Calculated properties

When Ca6Mg2C (#225) is calculated with DFT-PBEsol (remark: doubtful), the near-Fermi-level density of states (DOS, window half-width ≈ 0.2 eV) is 0.966 states/eV per atom.
When Ti2ZrVGe2 (#115) (-1% equibiaxial strain in (001)) is calculated with DFT (LDA), the near-Fermi-level density of states (DOS, window half-width ≈ 0.2 eV) is 0.825 states/eV per atom.
When MgZrNi2 (Amm2) is calculated with vdW-DF3-opt1, the near-Fermi-level density of states (DOS, window half-width ≈ 0.2 eV) is 0.707 states/eV per atom.
We ran DFT-HSE06 on ScAuZnAl (#216) and found that its near-Fermi-level density of states (DOS, window half-width ≈ 0.2 eV) is 0.252 states/eV per atom, its Fermi-surface average of vF is 9.576 10⁵ m/s, its GH is 36.77 GPa, its VRH Young's modulus is 98.99 GPa, its C11 is 131.4 GPa and its C12 is 95.06 GPa.
When BaYSb (#129) (with the lattice vectors of BaCaSb) is calculated with DFT-PBEsol (remark: doubtful: the average over energy may be far from the value at the Fermi level itself, and can even change the other way), the near-Fermi-level density of states (DOS, window half-width ≈ 0.2 eV) is 1.653 states/eV per atom.
When Fe4Ir (I4/m) (+3% uniaxial strain along [110]) is calculated with GAM, the near-Fermi-level density of states (DOS, window half-width ≈ 0.2 eV) is 0.574 states/eV per atom, the spin polarisation near the Fermi level is -45.43 %, the maximum spin magnetic moment on a single atom is 2.921 μB, the strain-induced change in total energy is 5.261 meV atom⁻¹ and the σ (uniaxial, tension positive) is 4.667 GPa.
We ran MS-B86bl on CoAuCu (#156) (+3% equibiaxial strain in (11-20)) and found that its near-Fermi-level density of states (DOS, window half-width ≈ 0.2 eV) is 0.685 states/eV per atom, its Fermi-surface average of vF is 4.456 10⁵ m/s, its spin polarisation near the Fermi level is -54.74 %, its maximum spin magnetic moment on a single atom is 1.856 μB, its strain-induced change in total energy is 16.12 meV atom⁻¹ and its mean in-plane normal stress in the tension-positive convention is 6.491 GPa.
We ran DFT-HSE06 on Lu2AsBi (#166) and found that its near-Fermi-level density of states (DOS, window half-width ≈ 0.2 eV) is 0.116 states/eV per atom.
When Mo3B4 (#71) is calculated with LAK, the near-Fermi-level density of states (DOS, window half-width ≈ 0.2 eV) is 0.406 states/eV per atom.
We ran DFT (LDA) on TlGaPBi (#9) and found that its near-Fermi-level density of states (DOS, window half-width ≈ 0.2 eV) is 0.040 states/eV per atom.
We ran DFT-PBEsol on MgAgAs (#129) and found that its near-Fermi-level density of states (DOS, window half-width ≈ 0.2 eV) is 0.086 states/eV per atom, its GH is 27.34 GPa, its VRH Young's modulus is 73.34 GPa, its C11 is 117.6 GPa, its C12 is 41.32 GPa and its C13 is 65.17 GPa.
When Hf2GaAs3 (#115) is calculated with SCAN, the near-Fermi-level density of states (DOS, window half-width ≈ 0.2 eV) is 0.303 states/eV per atom.
When rock-salt TaC (Fm-3m) is calculated with HSE12s, the near-Fermi-level density of states (DOS, window half-width ≈ 0.2 eV) is 0.256 states/eV per atom and the Fermi-surface average of vF is 11.74 10⁵ m/s.
We ran r²SCAN+SOC on MgTiAu2 (P63/mmc) (on the lattice of MgScAu2) and found that its near-Fermi-level density of states (DOS, window half-width ≈ 0.2 eV) is 0.677 states/eV per atom.
We ran r²SCAN-L on TaRhCoZn (#119) (P = 5 GPa) and found that its near-Fermi-level density of states (DOS, window half-width ≈ 0.2 eV) is 0.364 states/eV per atom and its Fermi-surface average of vF is 5.225 10⁵ m/s.
We ran DFT (LDA) on MgPt2 (P-62m) and found that its near-Fermi-level density of states (DOS, window half-width ≈ 0.2 eV) is 0.431 states/eV per atom.
We ran DFT-r2SCAN on HfAlC2 (P4/mmm) and found that its near-Fermi-level density of states (DOS, window half-width ≈ 0.2 eV) is 0.582 states/eV per atom and its Fermi-surface average of vF is 4.580 10⁵ m/s.
When Sc3CoIn2 (P4/mmm) is calculated with DFT-r2SCAN, the near-Fermi-level density of states (DOS, window half-width ≈ 0.2 eV) is 0.332 states/eV per atom, the spin polarisation near the Fermi level is 6.70 % and the maximum spin magnetic moment on a single atom is 1.568 μB.
We ran DFT-HSE06 on Hf6PtAl2 (P-62m) (-2% biaxial strain in the (11-20) plane) and found that its near-Fermi-level density of states (DOS, window half-width ≈ 0.2 eV) is 0.549 states/eV per atom, its strain-induced change in total energy is 11.96 meV atom⁻¹ and its mean in-plane normal stress in the tension-positive convention is -4.898 GPa.
When Y2HfN (#71) is calculated with DFT-PBEsol, the near-Fermi-level density of states (DOS, window half-width ≈ 0.2 eV) is 0.839 states/eV per atom, the Fermi-surface average of vF is 2.790 10⁵ m/s, the GH is 46.76 GPa, the VRH Young's modulus is 118.7 GPa, the Hill-averaged Poisson ratio is 0.269 and the longitudinal sound speed in the polycrystalline material is 4.525 km/s.
When HfTaNbC3 (I4mm) is calculated with DFT-PBEsol, the near-Fermi-level density of states (DOS, window half-width ≈ 0.2 eV) is 0.308 states/eV per atom, the GH is 217.9 GPa, the VRH Young's modulus is 527.5 GPa, the C11 is 573.6 GPa, the C12 is 215.0 GPa and the C13 is 119.7 GPa.
We ran BLYP on Ni2Al (#139) (with the lattice vectors of Pt2Al) and found that its near-Fermi-level density of states (DOS, window half-width ≈ 0.2 eV) is 0.656 states/eV per atom and its Fermi-surface average of vF is 3.980 10⁵ m/s.
When Ti4WRu3 (#123) is calculated with DFT-r2SCAN, the near-Fermi-level density of states (DOS, window half-width ≈ 0.2 eV) is 0.495 states/eV per atom.
We ran DFT-HSE06 on NiSi (C2/m) and found that its near-Fermi-level density of states (DOS, window half-width ≈ 0.2 eV) is 0.294 states/eV per atom and its Fermi-surface average of vF is 10.46 10⁵ m/s.